Simulation summary

1. (100) tetragonal TaNbSn surface (I4mm), 8.8 Å thick film: GGA-PBEsol WF 4.00 eV
2. orthorhombic TaTi3C4 (Cmmm): HSE06 hybrid DFT DOS near E_F (about ±0.4 eV) 0.178 states/eV per atom
3. monoclinic As3Se2 (C2/m): rev-vdW-DF2 a-axis length 6.568 Å, cell length b 3.766 Å, c lattice constant 9.440 Å, ρ_calc 5.718 g/cc, mean nearest-neighbor separation 2.632 Å, Se–neighbour distance averaged over the 3 closest atoms 2.705 Å
4. orthorhombic SrCaAg3 (Cmcm), Hf atom occupying a Ca lattice site (Hf_{Ca}), on 1 of 6 sublattice sites: r2SCAN meta-GGA DOS near E_F (about ±0.4 eV) 0.487 states/eV per atom